1. TlBiS2 (R-3m): r2SCAN electronic permittivity 12.45, lowest optical vibration at Γ 39 cm⁻¹, highest vibration at Γ, with the longitudinal shift 243 cm⁻¹, mean frequency of the polar vibrations 66 cm⁻¹
2. wurtzite GeSi (P6_3mc, hexagonal): HSE06+D3 electronic permittivity 11.84, lowest optical vibration at Γ 73 cm⁻¹, highest vibration at Γ, with the longitudinal shift 432 cm⁻¹
3. Cs2W2O7 (P21/c): r2SCAN electronic permittivity 3.31, lowest optical vibration at Γ 22 cm⁻¹, highest vibration at Γ, with the longitudinal shift 963 cm⁻¹
4. Cs2NaSc3Hf2S10 (Cm, monoclinic): r2SCAN electronic permittivity 5.08
5. Sc3Al2C2O2N (R-3m, rhombohedral): r2SCAN electronic permittivity 8.15, lowest optical vibration 114 cm⁻¹, highest vibration at Γ, with the longitudinal shift 780 cm⁻¹, largest principal refractive index 2.99, largest principal Born charge of Sc 4.75 e
6. RbBiB2O6 (Ama2, orthorhombic): r2SCAN electronic permittivity 3.51, lowest optical vibration at Γ 40 cm⁻¹, highest vibration at Γ, with the longitudinal shift 1428 cm⁻¹
7. CsRhS2 (R-3m, rhombohedral): r2SCAN electronic permittivity 9.18, lowest optical vibration at Γ 67 cm⁻¹, highest vibration at Γ, with the longitudinal shift 320 cm⁻¹
8. KAlSi2O6 (P2_1, monoclinic): PBEsol electronic permittivity 2.37, lowest optical vibration at Γ 65 cm⁻¹, highest vibration at Γ, with the longitudinal shift 1160 cm⁻¹, polar coupling factor 1/ε∞ − 1/ε0 0.250; vs experiment: KAlSi2O6 (leucite, I41/a): electronic permittivity 2.27 (above 10^12 Hz)
9. TlBiTe2 (R-3m): r2SCAN electronic permittivity 23.08
10. Li2Be2O3 (C2/m, monoclinic): r2SCAN electronic permittivity 2.79, lowest optical vibration 314 cm⁻¹, highest vibration at Γ, with the longitudinal shift 1130 cm⁻¹, polar coupling factor 1/ε∞ − 1/ε0 0.247
11. LuPaO4 (R-3m, rhombohedral): r2SCAN electronic permittivity 4.97, lowest optical vibration at Γ 92 cm⁻¹, highest vibration at Γ, with the longitudinal shift 639 cm⁻¹, mean frequency of the polar vibrations 236 cm⁻¹
12. Na2ZnTiO4 (P2/c, monoclinic): r2SCAN electronic permittivity 4.05, lowest optical vibration at Γ 101 cm⁻¹, highest vibration at Γ, with the longitudinal shift 678 cm⁻¹, lowest polar vibration 101 cm⁻¹, static birefringence 5.62